Simulation summary

When an O atom (bonded to 1 Ga and 3 Zn; 3.05 Å from the defect) at an O vacancy holding two H (charge 0; as two H on metals; the missing O was bonded to 1 In and 2 Ga; nearest metals Ga at 1.6 Å, In at 2.2 Å, Ga at 2.5 Å, Zn at 2.9 Å and Ga at 3.6 Å) in reduced-density amorphous InGaZnO₄ (ρ = 5.53 g cm⁻³) is calculated with LAK on r2SCAN geometries (remark: such values missed their lab check; a learned potential made the glass), the C_Q (e²qQ/h) of ¹⁷O is -1.37 MHz.

When an O atom (bonded to 2 In and 1 Ga at 1.80 to 2.14 Å) in amorphous In-Ga-Zn oxide (In:Ga:Zn = 2:1:1) (defect-free, quenched sample 2) is calculated with DFT-r2SCAN (remark: such values missed their lab check; a learned potential made the glass), the C_Q (e²qQ/h) of ¹⁷O is 4.74 MHz and the η (EFG) is 0.87.

We ran r2SCAN with semicore states on an O atom (bonded to 3 In and 1 Zn at 1.97 to 2.29 Å) in amorphous indium zinc oxide with an atomic In:Zn ratio of 5:1 (defect-free, melt-quenched sample 2) (remark: such values missed their lab check; a learned potential made the glass) and found that its C_Q (e²qQ/h) of ¹⁷O is 1.96 MHz.

When an O atom (bonded to 1 In and 2 Ga; to 3 Ga without the defect; 3.95 Å from the defect) at interstitial H (charge -1; as H on metal; nearest metals Ga at 1.8 Å, In at 2.0 Å, In at 2.7 Å, In at 3.1 Å and In at 3.4 Å) in amorphous indium gallium oxide with an atomic In:Ga ratio of 1:1 is calculated with LAK on r2SCAN geometries (remark: such values missed their lab check; a learned potential made the glass; usually not the lowest form at this charge; includes a lasting rearrangement of the glass; the sign means little, as η is near 1), the C_Q (e²qQ/h) of ¹⁷O is 4.33 MHz.

When an O atom (bonded to 2 In and 2 Zn at 1.91 to 2.28 Å) in a-In–Ga–Zn–O with cation ratio In:Ga:Zn = 4:1:1 (defect-free, melt-quenched sample 4) is calculated with DFT-r2SCAN (remark: such values missed their lab check; a learned potential made the glass), the C_Q (e²qQ/h) of ¹⁷O is 2.04 MHz and the η (EFG) is 0.26.

We ran HSE06 on r2SCAN geometries on an O atom (bonded to 3 In and 1 Zn; 3.80 Å from the defect) at interstitial H (charge +1; as a hydroxyl; nearest metals Zn at 2.4 Å, Zn at 2.6 Å, In at 2.6 Å, In at 2.8 Å and In at 3.0 Å) in amorphous indium zinc oxide with an atomic In:Zn ratio of 1:1 (remark: such values missed their lab check; a learned potential made the glass) and found that its C_Q (e²qQ/h) of ¹⁷O is -1.59 MHz.

We ran r2SCAN with semicore states on an O atom (bonded to 3 Zn at 1.83 to 1.92 Å) in a-In–Ga–Zn–O with cation ratio In:Ga:Zn = 1:1:2 (defect-free, melt-quenched sample 1) (remark: such values missed their lab check; a learned potential made the glass) and found that its C_Q (e²qQ/h) of ¹⁷O is 4.56 MHz.

When an O atom (bonded to 2 In and 2 Zn at 1.98 to 2.17 Å) (the higher in coupling of 2 such) in a-In–Ga–Zn–O with cation ratio In:Ga:Zn = 5:1:3 (defect-free, melt-quenched sample 1) is calculated with DFT-r2SCAN (remark: such values missed their lab check; a learned potential made the glass), the C_Q (e²qQ/h) of ¹⁷O is 2.10 MHz and the η (EFG) is 0.39.